{"formula": "GaP", "sg": "F-43m", "case": "inclusion of four hexagonally stacked layers on (111), both faces together", "xc": "PBEsol on r²SCAN geometries", "step in an electron's potential energy across the fault (going towards the cation face) [eV]": -0.021}
{"formula": "CdS", "sg": "P63mc", "case": "I2 stacking fault on (0001), under 3% tensile strain along the plane's normal, counting the work against that constant stress", "xc": "HSE06 on r²SCAN geometries", "step in an electron's potential energy across the fault (going towards the cation face) [eV]": -0.060}
{"formula": "SiC", "sg": "P63mc, hexagonal", "case": "(4,4) quadruple Shockley-type stacking fault on (0001), 4H polytype, Zhdanov notation read towards the Si face", "xc": "PBEsol on r²SCAN geometries", "step in an electron's potential energy across the fault (going towards the cation face) [eV]": -0.249}
{"formula": "ZnTe", "sg": "F-43m, cubic", "case": "(111) intrinsic stacking fault", "xc": "LDA on r²SCAN geometries", "step in an electron's potential energy across the fault (going towards the cation face) [eV]": -0.029}
{"formula": "GaAs", "sg": "P63mc", "case": "inclusion of four cubically stacked layers on (0001), both faces together", "xc": "PBEsol on r²SCAN geometries", "step in an electron's potential energy across the fault (going towards the cation face) [eV]": 0.004}